Computed values

Formula & Symmetry & Case & Method & Surface energy [J/m²] \\
\hline
Ti$_{8}$Ge$_{15}$WO$_{48}$ & P1 & (1-10)-oriented surface & r²SCAN & 0.72 \\